DFT results

transition state for the gas-phase protolysis reaction SiBr₂(OCH₃)₂ + CH₃OH → SiBr(OCH₃)₃ + HBr, on the singlet surface by ωB97X-D3(BJ) => Si-Br distance (breaking bond) 2.72 Å, Si-Br Mayer bond order (breaking bond) 0.54, H-O distance (breaking bond) 1.02 Å, H-O Mayer bond order (breaking bond) 0.75, Si-O distance (forming bond) 1.79 Å, Si-O Mayer bond order (forming bond) 0.79
the transition state of the gas-phase abstraction SiBr4 + GeH3 → SiBr3 + GeH3Br, doublet path by ωB97X-D3(BJ) => Si-Br distance (breaking bond) 2.47 Å, Si-Br Mayer bond order (breaking bond) 0.79, Ge-Br distance (forming bond) 2.54 Å, Ge-Br Mayer bond order (forming bond) 0.59